{"compound": "OH-terminated amorphous HfO2 (6.7 OH nm⁻²)", "system": "reaction O-[C3H9Si]* + LaCp3 → O-La(C5H5)2* + [C3H9Si]C5H5 (LaCp3 = tris(cyclopentadienyl)lanthanum) at a full inhibitor layer of (dimethylamino)trimethylsilane (bound by SiMe3(NMe2) + H* → SiC3H9* + C2H7N; 2.5 per nm²), less one molecule per cell,, slab cell with a surface area of 1.19 nm²", "method": "HSE06-D3(BJ)//r2SCAN+rVV10", "remark": "not checked against measurements; one patch of a glass that a learned potential made", "reaction energy (from the separated reactants to the adsorbed products) [eV]": -0.54, "reaction energy (from the separated reactants to the separated products) [eV]": 0.01}